Computed values

According to CCSD(T)//ωB97X-D3(BJ), the gas-phase dissociative ionization e⁻ + MgF(NH2) → Mg(NH2) + F⁺ + 2 e⁻ (remark: not checked against measurements) has a thermodynamic threshold energy at 0 K of 23.47 eV.

According to rev-vdW-DF2, the elementary step CH₃C(CH₂)(CH₃)N* + * → CH₃C(CH₂)CH₃* + N* on Al₃Ta(110) with Al termination (remark: this method missed its lab check) has an intrinsic activation energy of the surface step, from the adsorbed reactant of 0.74 eV.

At the RPBE on rescaled r2SCAN geometries level, a freestanding 2.26 nm (110) film of copper dialuminide (CuAl₂) (space group I4/mcm) (21 atomic layers, both faces Al-terminated and cut 1.35 Å above the next Al layer, 300 K, current along [1-1-1]) (remark: not checked against measurements) shows a width-normalised Sharvin conductance G_Sh/W of 23.1 G₀/nm, a specific ballistic conductance G_b/A of 0.776 ×10¹⁵ S/m², a ballistic G/A as a fraction of the bulk value of 0.799 and a fraction of bulk conductivity at the same constant scattering time of 0.617.

At the ωB97M-V/SMD//B3LYP-D4 level, the aqueous cleavage of the Ge-Ge bond of GeH2(GeH3)-GeH3 (a cluster model of germanium) by HF with H3O⁺ (3 further explicit waters, etchant at 1 mol/L, its parts already together, direct path with no adduct) (remark: this method missed its lab check; the change with temperature is unreliable; ωB97M-V's barriers for Ge and SiGe are far above those from measured etch rates) shows a free energy of activation ΔG_act (80 °C, max. rise from reactants or any prior minimum) of 185.5 kJ/mol and a per-bond log10 TST rate (rate in s⁻¹) for 1 M preassociated etchant at T = 80 °C of -14.6.